| compound | case | theory | remark | quadrupole interaction constant C_Q of the ⁷¹Ga nucleus [MHz] |
|---|---|---|---|---|
| reduced-density amorphous InGaZnO4 (ρ = 5.24 g cm⁻³) | Ga atom (bonded to 4 O at 1.81 to 1.88 Å) (the 2nd highest in coupling of 4 such), defect-free, quenched sample 3 | HSE06 on r²SCAN geometries | such values missed their lab check; a learned potential made the glass | -9.0 |